Task: estimate the r2SCAN result for the (01-12) face of Sn2CuNi in P-3m1 (NSP calculation).
Answer: work function Φ 4.55 eV

Task: estimate the r2SCAN result for the (10-11) face of rhodium monosilicide in P6_3/mmc.
Answer: work function Φ 4.55 eV

Task: estimate the r2SCAN result for the (112) face of OsTa2 in I4/mmm.
Answer: work function Φ 3.63 eV

Task: estimate the r2SCAN result for the (10-14) face of TaZrC2 in P6_3/mmc.
Answer: work function Φ 3.56 eV

Task: estimate the r2SCAN+rVV10 result for the (100) face of In8NiSe6 in Pnnm (NSP calculation).
Answer: work function Φ 4.57 eV

Q: What does r2SCAN give for the (221) face of RuNi4Y in Cmmm?
A: The work function Φ is 3.96 eV.

Task: estimate the r2SCAN+rVV10 result for the (0001) face of Zr6Na2C5 in P-3m1.
Answer: work function Φ 3.23 eV

Q: What does r2SCAN give for the (10-12) face of Zr2Y in P6/mmm?
A: The work function Φ is 3.25 eV.

Task: estimate the r2SCAN result for the (0001) surface of W4Pt2C3 in P63/mmc.
Answer: work function Φ 4.75 eV

Q: What does r2SCAN give for the (100) face of GaOs4Sc5 in Cmmm?
A: The work function Φ is 4.05 eV.

Q: What does r2SCAN give for the (2-1-13) surface of Pt8Zn in R-3?
A: The work function Φ is 5.61 eV.

Task: estimate the PBEsol result for the (001) face of Hg2Ru6Ta11 in I4/mmm.
Answer: work function Φ 3.97 eV

Q: What does r2SCAN give for the (011) face of NiCa2Si3 in Fddd (NSP calculation)?
A: The work function Φ is 3.76 eV.

Task: estimate the r2SCAN result for the (001) surface of Pd7Se4 in P21212.
Answer: work function Φ 5.10 eV

Task: estimate the r2SCAN result for the (11-2) face of ZnNi10V3 in C2/m (NSP calculation).
Answer: work function Φ 5.08 eV

Task: estimate the r2SCAN result for the (100) face of Mo2NaO5 in C2/m.
Answer: work function Φ 3.22 eV

Q: What does r2SCAN give for the (001) surface of NiB in I41/amd (no spin)?
A: The work function Φ is 5.15 eV.

Task: estimate the r2SCAN result for the (121) face of Al9Cu2Y3 in Immm.
Answer: work function Φ 4.13 eV

Q: What does r2SCAN give for the (010) face of Re6Hf2Y in Cmcm?
A: The work function Φ is 3.71 eV.

Task: estimate the r2SCAN+D4 result for the (0001) face of Ir5Li14B10C10 in R-3m.
Answer: work function Φ 6.27 eV

Q: What does r2SCAN give for the (010) surface of ScTi5N3 in C2/m?
A: The work function Φ is 3.02 eV.

Q: What does r2SCAN give for the (011) face of BeOsSi in Pnma?
A: The work function Φ is 4.66 eV.

Task: estimate the r2SCAN result for the (111) face of RhAlCaO4 in Pnma.
Answer: work function Φ 4.89 eV

Task: estimate the r2SCAN result for the (100) face of Ga7Zn2As9 in Imm2.
Answer: work function Φ 5.38 eV